At the DFT-PBEsol level, Lu2Fe2O3Se2 [I4/mmm] (on the lattice of Pr2Fe2O3Se2) (remark: doubtful) shows a density of states N(E) averaged over approximately E<sub>F</sub> ± 0.2 eV of 0.526 states/eV per atom.
According to PBEsol+D3(BJ), bcc indium metal has a density of states N(E) averaged over approximately E<sub>F</sub> ± 0.2 eV of 0.437 states/eV per atom, an average electron speed at the Fermi level of 15.81 10⁵ m/s, a c<sub>11</sub> of 51.92 GPa, a c<sub>12</sub> of 53.90 GPa and a c<sub>44</sub> of 17.38 GPa.
At the DFT-PBEsol level, LaCoGe [P4/nmm, no. 129] (at the lattice parameters of LaCoSi) shows a density of states N(E) averaged over approximately E<sub>F</sub> ± 0.2 eV of 0.602 states/eV per atom, a spin polarization near E<sub>F</sub> of 38.39 % and a maximum site-projected spin moment of 0.262 Bohr magnetons.
According to SOGGA, PtAu5 [P-62m] (-1% uniaxial strain along [1-100]) has a density of states N(E) averaged over approximately E<sub>F</sub> ± 0.2 eV of 0.342 states/eV per atom.